r2SCAN+rVV10, without spin-orbit coupling, over all directions run on NbO2F (Cc) finished: electron effective mass = 0.89 m0
r2SCAN, without spin-orbit coupling, over all directions run on ordered In0.5Ga1.5O3 (Cm) finished: electron effective mass = 0.25 m0
HSE06 with spin-orbit coupling where it matters, over all directions run on SrY2O4 (Pnma) finished: electron effective mass = 0.77 m0
DFT (r2SCAN) run on RbAu(SeO4)2 (C2/m) finished: electron effective mass = 2.03 m0